Simulation summary

With RPBE ΔSCF on r2SCAN+rVV10 geometries, we obtain for a C atom (bonded to H, 2 C and Hf; one of 5 alike) of intact adsorbed HfCp(NMe2)3 on Mo(110), with half a layer of O in threefold hollows (2×1) (coverage 0.89 per nm²) (remark: not checked against measurements; at best metastable, as a reacted form is lower; the hole is probably overscreened in this small cell; a charge-transfer final state, so the main line may lie higher) a core-level C 1s binding-energy shift (relative to C bonded to H, 2 C and Hf in gaseous HfCp(NMe2)3, after adding the adsorbate-free surface's work function) of 0.07 eV.
Calculations on C<sub>i</sub>-N<sub>i</sub> in 4H-SiC (4H polytype, charge +1, on the Si site with 4 C at 1.89 to 1.90 Å and the C site with 4 Si at 1.88 to 1.90 Å, atom: C with 2 C at 1.34 to 1.42 Å and 1 Si at 1.71 Å, part of the defect) with PBEsol ΔSCF on r2SCAN geometries (remark: such values missed their lab check) yield a core-level C 1s binding-energy shift (relative to the mean over C's sites in the perfect crystal) of 0.72 eV.
With RPBE ΔSCF on r2SCAN+rVV10 geometries, we obtain for a C atom (bonded to 3 H and C; one of 4 alike) of intact adsorbed SiH3(NiPr2) on clean NiAl(110) surface (adsorbed at a surface density of 1.08 × 10¹⁴ per cm²) (remark: not checked against measurements; partly dissociated, with a bond stretched by over 18%; the hole is probably overscreened in this small cell) a core-level C 1s binding-energy shift (relative to C bonded to 3 H and C in gaseous SiH3(NiPr2), after adding the adsorbate-free surface's work function) of -1.05 eV.
With PBEsol ΔSCF on r2SCAN+rVV10 geometries, we obtain for a C atom (bonded to 2 O and C, and to Ir of the surface) of intact adsorbed CF3COOH on Ir(111) (clean surface) (adsorbed at a surface density of 0.98 × 10¹⁴ per cm²) (remark: not checked against measurements) a core-level C 1s binding-energy shift (relative to C bonded to 2 O and C in gaseous CF3COOH, after adding the adsorbate-free surface's work function) of -4.05 eV.
With HSE06 ΔSCF on r2SCAN+rVV10 geometries, we obtain for a C atom (in C12H15HfO; bonded to 3 C and Hf; one of 2 alike) of the adsorbed product of the step O-Hf(MeCp)2(OMe)* + H2O → O-Hf(MeCp)2(OH)* + MeOH (earlier: Hf(MeCp)2Me(OMe) binds at O-H and loses Me as CH4) on α-cristobalite SiO2(101) with 4.9 single silanols per nm² (coverage 0.61 per nm²) (remark: not checked against measurements; the product may have lower forms) a core-level C 1s binding-energy shift (relative to C bonded to 3 C and Hf in gaseous Hf(MeCp)2Me(OMe)) of 0.54 eV.
Calculations on a C atom (in CO; bonded to O, and to 2 Si and Ti of the surface) of reacted CoCp(CO)2 (split into C5H5Co (on Si and Ti), CO (on Ti) and CO (on Si and Ti)) on clean (001)-oriented C54 TiSi<sub>2</sub> surface (adsorbed at a surface density of 0.64 × 10¹⁴ per cm²) with r2SCAN ΔSCF on r2SCAN+rVV10 geometries (remark: not checked against measurements; the thin slab distorts; the surface is metastable, as it has a lower form; other products may be lower) yield a core-level C 1s binding-energy shift (relative to C bonded to O and Co in gaseous CoCp(CO)2, after adding the adsorbate-free surface's work function) of -5.27 eV, an initial-state part of the C 1s shift (relative to C bonded to O and Co in gaseous CoCp(CO)2, after adding the adsorbate-free surface's work function) of -1.54 eV and a final-state (screening) part of the C 1s shift (relative to C bonded to O and Co in gaseous CoCp(CO)2, after adding the adsorbate-free surface's work function) of -3.73 eV.
With HSE06 ΔSCF on r2SCAN+rVV10 geometries, we obtain for a C atom (bonded to 3 H and C; one of 4 alike) of intact adsorbed Hf(OEt)4 on hydroxylated α-Al<sub>2</sub>O<sub>3</sub>(0001) slab carrying 15.3 bridging OH groups per square nanometer of surface (adsorbed at a surface density of 0.73 × 10¹⁴ per cm²) (remark: not checked against measurements) a core-level C 1s binding-energy shift (relative to C bonded to 3 H and C in gaseous Hf(OEt)4) of -0.83 eV.
Calculations on a C atom (bonded to 1 C at 1.47 Å and 3 Si at 1.83 to 1.92 Å; bonded to the added C; 3.4 Å into the 4H-SiC from the interface at the C face (000-1) of 4H-SiC) at interstitial C (charge -1; spin moment 1 μB; 2.2 Å into the 4H-SiC from the interface at the C face (000-1) of 4H-SiC) in a stack of SiO<sub>2</sub> on the basal planes of 4H-SiC with r2SCAN ΔSCF on HSE06 geometries (remark: atoms' shifts narrowly missed their lab check; one small model of the interface; the mean of any spin-split line) yield a core-level C 1s binding-energy shift (relative to the mean line inside the 4H-SiC without the defect) of -0.40 eV.
With PBEsol ΔSCF on r2SCAN+rVV10 geometries, we obtain for a C atom (bonded to 3 H and Al, and to Ru of the surface; one of 2 alike) of intact adsorbed AlMe2Cl on Ru(0001) (clean surface) (adsorbed at a surface density of 0.99 × 10¹⁴ per cm²) (remark: not checked against measurements; at best metastable, as a reacted form is lower) a core-level C 1s binding-energy shift (relative to C bonded to 3 H and Al in gaseous AlMe2Cl, after adding the adsorbate-free surface's work function) of -1.36 eV.
With PBEsol ΔSCF on r2SCAN+rVV10 geometries, we obtain for a C atom (in CH3Ga; bonded to 3 H and Ga) of reacted GaMe3 (split into CH3Ga (on Co) and 2 × CH3 (on Co)) on Co(0001) (clean surface) (adsorbed at a surface density of 1.19 × 10¹⁴ per cm²) (remark: not checked against measurements; other products may be lower; the hole is probably overscreened in this small cell) a core-level C 1s binding-energy shift (relative to C bonded to 3 H and Ga in gaseous GaMe3, after adding the adsorbate-free surface's work function) of -0.57 eV.
With r2SCAN ΔSCF on r2SCAN+rVV10 geometries, we obtain for a C atom (in C2H5; bonded to 2 H and C, and to 3 W of the surface) of reacted GaEt3 (split into C4H10Ga (on W) and C2H5 (on W)) on W(110) (clean surface) (adsorbed at a surface density of 0.88 × 10¹⁴ per cm²) (remark: not checked against measurements; other products may be lower) a core-level C 1s binding-energy shift (relative to C bonded to 2 H, C and Ga in gaseous GaEt3, after adding the adsorbate-free surface's work function) of 0.42 eV, an initial-state part of the C 1s shift (relative to C bonded to 2 H, C and Ga in gaseous GaEt3, after adding the adsorbate-free surface's work function) of 3.36 eV and a final-state (screening) part of the C 1s shift (relative to C bonded to 2 H, C and Ga in gaseous GaEt3, after adding the adsorbate-free surface's work function) of -2.94 eV.
Calculations on a C atom (bonded to 3 H and Si; one of 3 alike) of intact adsorbed SiMe3F on clean Si(100)-p(2×2) with buckled dimers (adsorbed at a surface density of 0.85 × 10¹⁴ per cm²) with HSE06 ΔSCF on r2SCAN+rVV10 geometries (remark: not checked against measurements; at best metastable, as a reacted form is lower) yield a core-level C 1s binding-energy shift (relative to C bonded to 3 H and Si in gaseous SiMe3F) of -0.23 eV.